DFT results

Crystal & Symmetry & System & Method & Remark & ΔE$_f$ [eV] \\
\hline
YPt3P & I4mm & neutral Y-on-Pt antisite (12-fold site), 25-atom cell, from the pure elements & PBEsol & - & 0.18 \\
LaSAt & R-3m & neutral At monovacancy ($\mathrm{V_{At}}$), 24-atom cell, from the pure elements & HSE06+D3(BJ) & doubtful: it includes the strain energy of another functional's geometry & 3.97 \\
Ta5Ru6Pt & C2/m & neutral Ru vacancy (next to 1 Pt, 5 Ru and 7 Ta), 24-atom cell, from the pure elements & PBEsol & doubtful: it relaxed to a cell whose proportions differ from the given one's by over 8% & 2.18 \\
Mn3Ir & Pm-3m & neutral Mn vacancy, 32-atom cell, Mn-rich & MACE-MPA-0 (machine-learned potential) & - & 1.88 \\
AuNaS$_2$O$_8$ & P2$_1$/c & neutral S-on-Au antisite ($\mathrm{S_{Au}}$), 48-atom cell, from the pure elements & r²SCAN+rVV10 & doubtful: it includes the strain energy of another functional's geometry & 0.92 \\
SrMg5In2 & Immm & neutral In-on-Mg antisite (9-fold site), 24-atom cell, from the pure elements & mBEEF & doubtful: it includes the strain energy of another functional's geometry & -0.35 \\
Zr$_5$P$_2$Se$_4$ & C2/m & neutral Se monovacancy ($\mathrm{V_{Se}}$) (3-fold site), 33-atom cell, from the pure elements & vdW-DF3-opt1 & doubtful: it includes the strain energy of another functional's geometry & 2.92 \\
Mn3Co2Pt2Ni5 & Pm & neutral Mn vacancy (next to 2 Co, 9 Ni and 1 Pt), 24-atom cell, from the pure elements & r²SCAN+rVV10 & doubtful: it includes the strain energy of another functional's geometry & 3.11 \\
PdNaPS$_4$ & Fmmm & neutral P-on-S antisite ($\mathrm{P_{S}}$), 28-atom cell, from the pure elements & PBEsol & - & 1.64 \\
MoTa$_3$S$_7$Se & R3m & neutral Mo-on-Ta antisite ($\mathrm{Mo_{Ta}}$) (site 2 of 3), 36-atom cell, from the pure elements & HSE06+D3(BJ) & doubtful: it includes the strain energy of another functional's geometry & 0.95 \\
AlGa$_4$InSb$_6$ & P2 & neutral Sb monovacancy ($\mathrm{V_{Sb}}$) (next to 1 Al, 2 Ga and 1 In), 24-atom cell, from the pure elements & r²SCAN+D3(BJ) & doubtful: it includes the strain energy of another functional's geometry & 2.81 \\
AgPt$_3$Ca$_4$ & R-3m & neutral Ca-on-Ag antisite ($\mathrm{Ca_{Ag}}$), 32-atom cell, from the pure elements & HSE06 & doubtful: it includes the strain energy of another functional's geometry & 0.94 \\
SnGa$_2$Au$_5$La & P4/mmm & neutral Sn monovacancy ($\mathrm{V_{Sn}}$), 36-atom cell, from the pure elements & MACE-MPA-0 (machine-learned potential) & - & 0.73 \\
Ga$_7$Fe$_5$Zr & Cm & neutral Zr-on-Fe antisite ($\mathrm{Zr_{Fe}}$) (next to 4 Fe and 6 Ga), 26-atom cell, from the pure elements & PBEsol & - & 0.45 \\
Al$_3$In$_3$P$_2$As$_4$ & P3m1 & neutral In-on-Al antisite ($\mathrm{In_{Al}}$) (next to 4 P), 48-atom cell, from the pure elements & HSE06 & - & 0.55 \\
monoclinic ordered Rb$_{1.5}$K$_{0.5}$ZnGe & #6 & neutral point defect V$_{\mathrm{Ge}}$ (site 2 of 2), 32-atom host supercell, chemical potentials taken from the elemental phases & PET-OMat-S (machine-learned potential) & - & 1.55 \\
NiPo & P6$_3$/mmc & neutral Po monovacancy ($\mathrm{V_{Po}}$), 32-atom cell, Ni-rich & LDA & doubtful: it includes the strain energy of another functional's geometry & 2.99 \\
W$_2$TaB$_4$ & Immm & neutral B monovacancy ($\mathrm{V_{B}}$) (9-fold site), 35-atom cell, from the pure elements & PBEsol & - & 0.49 \\
Hf2Zr2NbS10 & P-3m1 & neutral S-on-Zr antisite, 45-atom cell, from the pure elements & HSE06+D3(BJ) & doubtful: it includes the strain energy of another functional's geometry & 6.94 \\
Sn$_2$Zn$_3$Pt$_2$ & P6$_3$/mmc & neutral Pt monovacancy ($\mathrm{V_{Pt}}$) (11-fold site), 42-atom cell, from the pure elements & r²SCAN & - & 2.25 \\
Bi$_2$RuNaO$_6$ & R3 & neutral Bi monovacancy ($\mathrm{V_{Bi}}$) (site 1 of 2), 30-atom cell, from the pure elements & rev-vdW-DF2 & doubtful: it includes the strain energy of another functional's geometry & 4.04 \\
Mg2HgZn2S5 & Cm & neutral S vacancy (next to 3 Mg and 1 Zn), 30-atom cell, from the pure elements & SevenNet-l3i5 (machine-learned potential) & - & 4.27 \\
RhSrF$_6$ & R-3m & neutral H interstitial defect ($\mathrm{H_{i}}$), 24-atom cell, from the pure elements & SevenNet-l3i5 (machine-learned potential) & - & -0.65 \\
MoZr$_2$Hf$_2$C$_5$ & R3m & neutral Hf monovacancy ($\mathrm{V_{Hf}}$) (site 1 of 2), 30-atom cell, from the pure elements & PET-OMAD-S (machine-learned potential) & - & 9.39 \\